Compound	Symmetry	Case	Method	Result
AlN4Sc3	#123	uniaxial strain ε = +1.2% along [110]	PET-OMAD-S+D3(BJ) (machine-learned potential)	atomic volume 10.4 Å^3/atom
S2Zr	-	2D form, uniaxially strained in-plane by +2.4%, normal to a shortest lattice vector	PBEsol	strain energy per atom 4.923 meV per atom; uniaxial stress as force per unit width (positive for tension) 1.751 N/m